At the DFT-PBE level, Ag2Ga3 (space group P-3m1) shows a polarization-averaged intraband plasma energy of 7.790 eV, an ωp (basal plane) of 7.597 eV, a Drude plasma frequency for light polarized along c of 8.161 eV, a product of resistivity and electron mean free path, averaged over directions of 9.140 10⁻¹⁶ Ω m², a basal-plane ρλ of 9.603 10⁻¹⁶ Ω m² and a ρ0λ along c of 8.337 10⁻¹⁶ Ω m².

At the DFT (r2SCAN) level, Ni₈GeSi₃ (space group Imm2) (at 4 GPa) shows a DOS within ~0.4 eV of EF of 0.480 states/eV per atom.